Computed values

ZnC<sub>4</sub>O<sub>4</sub>·2H<sub>2</sub>O (space group C2/c, no. 15) by r2SCAN + spin-orbit coupling → spin splitting ΔE<sub>VB</sub> 0.00 meV, k-linear spin-splitting coefficient of the valence band 0.00 eV Å, conduction-band spin splitting Δ<sub>c</sub> 0.00 meV, spin-splitting strength α in the conduction band 0.00 eV Å
In<sub>2</sub>WO<sub>6</sub> (space group Pnnm, no. 58) by r²SCAN → bulk/shear modulus ratio 2.54, longitudinal sound velocity 5.12 km/s, v<sub>t</sub> 2.60 km/s, average speed of sound 2.92 km/s, Debye temperature (Θ<sub>D</sub>) 366 K, amorphous limit of the lattice thermal conductivity 1.0 W/m·K
tetragonal LaOF by r²SCAN → E_above_hull 0.0 meV/atom, cohesive energy 6.71 eV atom⁻¹, density 5.97 g/cm^3; vs lab value: LaOF (phase not stated): density 6.02 g/cm³
Cu2HgGeSeS3 (space group Cm) by r²SCAN → unsigned quadrupole coupling constant (QCC) of Ge 4.87 MHz, Ge NQR frequency ν<sub>NQR</sub> (highest line) 0.809 MHz, EFG tensor eigenvalue V<sub>zz</sub> for Se 25.9 ×10²¹ V/m², (V<sub>xx</sub> − V<sub>yy</sub>)/V<sub>zz</sub> at the Se site 0.71
Na<sub>2</sub>NiSi<sub>4</sub>O<sub>10</sub> (space group P-1, no. 2) by r2SCAN+U → C<sub>24</sub> -8.0 GPa, C<sub>25</sub> -7.7 GPa, C<sub>26</sub> -6.9 GPa, C<sub>34</sub> -3.8 GPa, C<sub>35</sub> -15.6 GPa, C<sub>36</sub> -6.9 GPa
CsRb<sub>2</sub>SrCl<sub>5</sub> (space group Immm, no. 71) by r2SCAN+rVV10 → electron effective mass 0.48 mₑ
BaCe(PO<sub>4</sub>)<sub>2</sub> (space group C2/c, no. 15) by r²SCAN → cell volume per atom 13.2 Å^3/atom
CrH<sub>2</sub>C<sub>4</sub>PO<sub>4</sub> (space group Cmce, no. 64) by r2SCAN+rVV10 → electron effective mass 17.00 mₑ
PtCuSb4 (space group P21/c) by r²SCAN → volume-normalized absorption cross section of a small nanosphere in water (400–700 nm) 10 μm²/μm³, volume-normalized absorption cross section of a small nanosphere in water (700–1350 nm) 3.4 μm²/μm³
CuIrTeO<sub>6</sub> (space group C2/c, no. 15) by r2SCAN+U → number of 3d electrons per copper atom in filled states 9.2, occupied Cu 3d band center relative to the Fermi level -4.10 eV, number of 5d electrons per iridium atom in filled states 6.6, occupied Ir 5d band center relative to the Fermi level -3.52 eV, number of 5s electrons per tellurium atom in filled states 0.8, occupied Te 5s band center relative to the Fermi level -10.51 eV
LaMg<sub>6</sub>Zn<sub>4</sub> (space group P-6m2, no. 187) by r²SCAN → λ at the reflectance dip 560 nm, reflectance at the dip minimum 65 %
Sc<sub>3</sub>Pd<sub>4</sub>Zn<sub>4</sub> (space group Immm, no. 71) by r²SCAN → mean Bader basin volume V<sub>Bader</sub> of Sc 11.7 Å^3, mean Bader basin volume V<sub>Bader</sub> of Pd 23.3 Å^3, mean Bader basin volume V<sub>Bader</sub> of Zn 15.2 Å^3